Simulation summary

## hexagonal Hf6RePb2 [No. 189]
r2SCAN+rVV10 results
energy of formation: -0.19 eV per atom

## orthorhombic KEr4Ge4 [No. 62]
r2SCAN results
energy of formation: -0.68 eV per atom

## orthorhombic TiVO4 [No. 20]
r2SCAN+U results
energy of formation: -2.85 eV per atom

## orthorhombic CdBeTe2 [No. 33]
r2SCAN+rVV10 results
energy of formation: -0.47 eV per atom

## LT-zirconium molybdate
r2SCAN results
energy of formation: -2.53 eV per atom

## tetragonal Zn2SnGeAs4 [No. 82]
r2SCAN results
energy of formation: -0.24 eV per atom

## orthorhombic CuSnIrS4 [No. 74]
r2SCAN+rVV10 results
energy of formation: -0.56 eV per atom

## monoclinic Ca2InOsO6 [No. 14]
r2SCAN results
energy of formation: -2.25 eV per atom

## orthorhombic ScInTe3 [No. 62]
r2SCAN results
energy of formation: -0.91 eV per atom

## rhombohedral PbBi2Se4 [No. 166]
rev-vdW-DF2 results
energy of formation: -0.43 eV per atom

## monoclinic Cu2SiSe3 [No. 9]
r2SCAN+rVV10 results
energy of formation: -0.34 eV per atom

## SrAlSi [P-6m2]
r2SCAN results
energy of formation: -0.47 eV per atom